DFT results

Mg2CoZn2In intermetallic (C2/m) was studied in PET-OMat-S (machine-learned potential), where its shear modulus (Hill average) equals 40.10 GPa, its Young's modulus (Hill average) equals 102.0 GPa, its Poisson's ratio (Hill average) equals 0.272, its longitudinal speed of sound in a polycrystal equals 4.732 km/s, its transverse speed of sound in a polycrystal equals 2.649 km/s and its elastic Debye temperature equals 340.7 K.

Within GFN1-xTB (tight binding), ordered AlP0.8As0.2 (I-4) is found to have a shear modulus (Hill average) of 36.59 GPa, a Young's modulus (Hill average) of 93.39 GPa, an elastic constant C11 of 110.0 GPa, an elastic constant C12 of 45.07 GPa, an elastic constant C13 of 53.58 GPa and an elastic constant C33 of 101.8 GPa.

Within PET-OMAD-S (machine-learned potential), Y4Si2N (I4/mmm) is found to have a shear modulus (Hill average) of 53.61 GPa, a Young's modulus (Hill average) of 133.2 GPa, an elastic constant C11 of 191.8 GPa, an elastic constant C12 of 31.46 GPa, an elastic constant C13 of 41.87 GPa and an elastic constant C33 of 163.4 GPa.

Within DFT (PBEsol), TlNO3 (R3m) is found to have a shear modulus (Hill average) of 5.06 GPa, a Young's modulus (Hill average) of 13.84 GPa, an elastic constant C11 of 39.71 GPa, an elastic constant C12 of 20.91 GPa and an elastic constant C13 of 14.95 GPa.

Within PET-OMAD-S (machine-learned potential), Pd2SO (Fmmm) is found to have a shear modulus (Hill average) of 21.61 GPa, a Young's modulus (Hill average) of 61.26 GPa, a highest zone-centre vibration of the computed cell of 481.3 cm⁻¹, an energy of mixing from PdO and PdS in the P42/mmc structure of 74.09 meV/atom, a Poisson's ratio (Hill average) of 0.417 and a longitudinal speed of sound in a polycrystal of 4.602 km/s.

Within DFT (PBEsol), Ga4NSbPAs (I-4) is found to have a shear modulus (Hill average) of 46.47 GPa, a Young's modulus (Hill average) of 117.6 GPa, a highest zone-centre vibration of the computed cell of 513.2 cm⁻¹, an energy of mixing from Ga4NP2As and Ga4NSb2As in the I-42m structure of 12.22 meV/atom, a Poisson's ratio (Hill average) of 0.266 and a Vickers hardness (empirical estimate) of 7.017 GPa.

ordered Hg0.5Cd0.5S0.5Se0.5 (R3m) was studied in PET-MAD-S 1.6 (machine-learned potential), where its shear modulus (Hill average) equals 14.35 GPa, its Young's modulus (Hill average) equals 39.35 GPa, its elastic constant C11 equals 75.54 GPa, its elastic constant C12 equals 41.75 GPa, its elastic constant C13 equals 35.91 GPa and its elastic constant C33 equals 79.62 GPa.

Within MACE-MPA-0 (machine-learned potential), ordered Mg0.2Zn0.8Se0.2Te0.8 (Imm2) is found to have a shear modulus (Hill average) of 19.38 GPa, a Young's modulus (Hill average) of 50.84 GPa, a Poisson's ratio (Hill average) of 0.312, a longitudinal speed of sound in a polycrystal of 3.782 km/s, a transverse speed of sound in a polycrystal of 1.978 km/s and an elastic Debye temperature of 213.6 K.

ordered Ge0.2Si0.8C (I-4m2) was studied in DFT (PBEsol), where its shear modulus (Hill average) equals 178.4 GPa, its Young's modulus (Hill average) equals 419.0 GPa, its elastic constant C11 equals 487.6 GPa, its elastic constant C12 equals 24.08 GPa and its elastic constant C13 equals 133.7 GPa.

Within PET-OMat-S (machine-learned potential), CuAg2SiSSe3 (Cm) is found to have a shear modulus (Hill average) of 18.38 GPa, a Young's modulus (Hill average) of 49.76 GPa, a Poisson's ratio (Hill average) of 0.354, a longitudinal speed of sound in a polycrystal of 3.951 km/s, a transverse speed of sound in a polycrystal of 1.880 km/s and an elastic Debye temperature of 221.4 K.

Experimentally, AlPO4 (α-quartz type, P3121) has a shear modulus of 33.02 GPa (298 K, Hill average from single-crystal constants, ultrasonic pulse). Within DFT (PBEsol), high-cristobalite AlPO4 is found to have a shear modulus (Hill average) of 37.60 GPa, a Young's modulus (Hill average) of 102.5 GPa, an elastic constant C11 of 150.8 GPa, an elastic constant C12 of 110.9 GPa and an elastic constant C44 of 57.45 GPa.

Within DFT (PBEsol), ordered In0.2Ga0.6Al0.2As (R3m) is found to have a shear modulus (Hill average) of 37.27 GPa, a Young's modulus (Hill average) of 94.03 GPa, an elastic constant C11 of 120.9 GPa, an elastic constant C12 of 40.94 GPa, an elastic constant C13 of 33.74 GPa and an elastic constant C33 of 133.3 GPa.

lithium indium sulfide (LiInS2) (P3m1) was studied in PET-OMat-S (machine-learned potential), where its shear modulus (Hill average) equals 16.94 GPa, its Young's modulus (Hill average) equals 45.22 GPa, its elastic constant C11 equals 83.85 GPa, its elastic constant C12 equals 41.28 GPa, its elastic constant C13 equals 22.20 GPa and its elastic constant C33 equals 75.97 GPa.

Within PET-OMat-S (machine-learned potential), ZnMnSr2O2Te2 (Cm) is found to have a shear modulus (Hill average) of 21.84 GPa, a Young's modulus (Hill average) of 56.58 GPa, a highest zone-centre vibration of the computed cell of 554.8 cm⁻¹, a Poisson's ratio (Hill average) of 0.295, a longitudinal speed of sound in a polycrystal of 3.922 km/s and a transverse speed of sound in a polycrystal of 2.113 km/s.

Within MACE-MPA-0 (machine-learned potential), W2CSi (Pmn2_1) is found to have a shear modulus (Hill average) of 75.92 GPa, a Young's modulus (Hill average) of 205.7 GPa, a Poisson's ratio (Hill average) of 0.354, a longitudinal speed of sound in a polycrystal of 5.046 km/s, a transverse speed of sound in a polycrystal of 2.396 km/s and an elastic Debye temperature of 343.1 K.

Within WC, gold copper indium telluride (AuCuIn2Te4) (I-42m) is found to have a shear modulus (Hill average) of 17.79 GPa, a Young's modulus (Hill average) of 47.85 GPa, an elastic constant C11 of 65.70 GPa, an elastic constant C12 of 44.41 GPa, an elastic constant C13 of 44.11 GPa and an elastic constant C33 of 65.95 GPa.

Y4RuNi3 intermetallic (P4/mmm) was studied in PET-OMat-S (machine-learned potential), where its shear modulus (Hill average) equals 35.31 GPa, its Young's modulus (Hill average) equals 93.31 GPa, its elastic constant C11 equals 153.9 GPa, its elastic constant C12 equals 52.44 GPa, its elastic constant C13 equals 57.65 GPa and its elastic constant C33 equals 139.9 GPa.

Within MACE-MPA-0 (machine-learned potential), CsBiS2 (R-3m) is found to have a shear modulus (Hill average) of 18.19 GPa, a Young's modulus (Hill average) of 46.45 GPa, an elastic constant C11 of 58.78 GPa, an elastic constant C12 of 18.13 GPa, an elastic constant C13 of 23.66 GPa and an elastic constant C33 of 64.89 GPa.

Fe2AgIO6 (R3) was studied in SevenNet-0 (machine-learned potential), where its shear modulus (Hill average) equals 24.21 GPa, its Young's modulus (Hill average) equals 65.43 GPa, its elastic constant C11 equals 151.2 GPa, its elastic constant C12 equals 80.54 GPa, its elastic constant C13 equals 35.55 GPa and its elastic constant C33 equals 93.28 GPa.

ordered CaCd1.5Zn0.5O3 (C2) was studied in MACE-MPA-0 (machine-learned potential), where its shear modulus (Hill average) equals 15.94 GPa, its Young's modulus (Hill average) equals 44.58 GPa, its Poisson's ratio (Hill average) equals 0.398, its longitudinal speed of sound in a polycrystal equals 4.869 km/s, its transverse speed of sound in a polycrystal equals 2.002 km/s and its elastic Debye temperature equals 247.9 K.

Within r2SCAN meta-GGA, yttrium aluminum telluride (YAlTe2) (Pm) is found to have a shear modulus (Hill average) of 35.53 GPa, a Young's modulus (Hill average) of 87.20 GPa, a Poisson's ratio (Hill average) of 0.227, a longitudinal speed of sound in a polycrystal of 4.190 km/s, a transverse speed of sound in a polycrystal of 2.490 km/s and an elastic Debye temperature of 274.0 K.

Within DFT (PBEsol), potassium palladium hydride (K2PdH6) (Fm-3m) is found to have a shear modulus (Hill average) of 9.21 GPa, a Young's modulus (Hill average) of 23.42 GPa, an elastic constant C11 of 28.89 GPa, an elastic constant C12 of 11.10 GPa and an elastic constant C44 of 9.43 GPa.

Zr3AgAu5Al3 intermetallic (Imm2) was studied in EAM (force field), where its shear modulus (Hill average) equals 15.10 GPa, its Young's modulus (Hill average) equals 43.24 GPa, its Poisson's ratio (Hill average) equals 0.431, its longitudinal speed of sound in a polycrystal equals 3.477 km/s, its transverse speed of sound in a polycrystal equals 1.209 km/s and its elastic Debye temperature equals 152.3 K.

AuRbTeSe2 (C2/c) was studied in PET-OMat-S (machine-learned potential), where its shear modulus (Hill average) equals 6.31 GPa, its Young's modulus (Hill average) equals 16.00 GPa, its highest zone-centre vibration of the computed cell equals 219.5 cm⁻¹, its Poisson's ratio (Hill average) equals 0.269, its longitudinal speed of sound in a polycrystal equals 1.889 km/s and its transverse speed of sound in a polycrystal equals 1.063 km/s.

lithium zirconium rhodium germanide (LiZrRhGe) (F-43m) was studied in PET-MAD-S 1.6 (machine-learned potential), where its shear modulus (Hill average) equals 40.15 GPa, its Young's modulus (Hill average) equals 109.1 GPa, its elastic constant C11 equals 152.3 GPa, its elastic constant C12 equals 117.0 GPa, its elastic constant C44 equals 68.94 GPa and its Poisson's ratio (Hill average) equals 0.359.

Within PET-MAD-S 1.6+D3(BJ) (machine-learned potential), Zn2GeSeS3 (Cm) is found to have a shear modulus (Hill average) of 26.34 GPa, a Young's modulus (Hill average) of 66.64 GPa, a Poisson's ratio (Hill average) of 0.265, a longitudinal speed of sound in a polycrystal of 4.449 km/s, a transverse speed of sound in a polycrystal of 2.515 km/s and an elastic Debye temperature of 299.2 K.

RbK3Zn2Se4 (Cm) was studied in MACE-MPA-0+D3(BJ) (machine-learned potential), where its shear modulus (Hill average) equals 8.77 GPa, its Young's modulus (Hill average) equals 23.66 GPa, its highest zone-centre vibration of the computed cell equals 220.4 cm⁻¹, its energy of mixing from K2ZnSe2 and Rb2ZnSe2 in the Ibam structure equals 2.537 meV/atom, its Poisson's ratio (Hill average) equals 0.349 and its longitudinal speed of sound in a polycrystal equals 3.206 km/s.

magnesium lanthanum platinum germanide (MgLaPtGe2) (I-4m2) was studied in PET-OMat-S (machine-learned potential), where its shear modulus (Hill average) equals 48.33 GPa, its Young's modulus (Hill average) equals 122.9 GPa, its elastic constant C11 equals 147.8 GPa, its elastic constant C12 equals 54.63 GPa, its elastic constant C13 equals 63.65 GPa and its elastic constant C33 equals 148.8 GPa.

W4MoAl intermetallic (P4/mmm) was studied in PET-MAD-S 1.6 (machine-learned potential), where its shear modulus (Hill average) equals 92.25 GPa, its Young's modulus (Hill average) equals 242.8 GPa, its elastic constant C11 equals 335.8 GPa, its elastic constant C12 equals 162.3 GPa, its elastic constant C13 equals 162.2 GPa and its elastic constant C33 equals 333.9 GPa.

Within MACE-MPA-0 (machine-learned potential), barium strontium copper oxide (BaSr2Cu3O6) (C2/m) is found to have a shear modulus (Hill average) of 59.74 GPa, a Young's modulus (Hill average) of 150.9 GPa, a highest zone-centre vibration of the computed cell of 454.5 cm⁻¹, an energy of mixing from SrCuO2 and BaCuO2 in the P4/mmm structure of 12.39 meV/atom, a Poisson's ratio (Hill average) of 0.264 and a longitudinal speed of sound in a polycrystal of 5.662 km/s.

Within SevenNet-0 (machine-learned potential), SrMg2In3Pd2 intermetallic (Cm) is found to have a shear modulus (Hill average) of 14.73 GPa, a Young's modulus (Hill average) of 40.49 GPa, a highest zone-centre vibration of the computed cell of 282.4 cm⁻¹, an energy of mixing from SrMg5Pd2 and SrIn5Pd2 in the Immm structure of -66.96 meV/atom, a Poisson's ratio (Hill average) of 0.374 and a longitudinal speed of sound in a polycrystal of 3.452 km/s.

tantalum nickel silicide (Ta8NiSi3) (P422) was studied in MACE-MPA-0 (machine-learned potential), where its shear modulus (Hill average) equals 99.76 GPa, its Young's modulus (Hill average) equals 262.5 GPa, its elastic constant C11 equals 375.4 GPa, its elastic constant C12 equals 195.8 GPa, its elastic constant C13 equals 175.8 GPa and its elastic constant C33 equals 306.9 GPa.